Simulation summary

1. Cd₆SSe₄Te (space group P3m1): r2SCAN+rVV10 volume per atom 28.8 Å³ per atom
2. CdMgS₂ (space group P4/mmm): r2SCAN+D4 volume per atom 18.9 Å³ per atom
3. Ag₂ZnPbTe₄ (space group I-42m), at 4 GPa: LDA volume per atom 29.2 Å³ per atom
4. NbTa₂Mo (space group F-43m): r²SCAN volume per atom 17.3 Å³ per atom
5. In₄AlSbP₄ (space group Imm2): r2SCAN+D3(BJ) volume per atom 25.9 Å³ per atom
6. Sc₂GaN₃ (space group P-3m1), (0001) plane strained biaxially by +1%: r²SCAN volume per atom 10.9 Å³ per atom
7. Cs2NaAsBr2Cl4 (space group I4/mmm): MACE-MPA-0 (machine-learned potential) volume per atom 32.4 Å³ per atom
8. In₄NPSbAs (space group I-4): SG4 volume per atom 24.8 Å³ per atom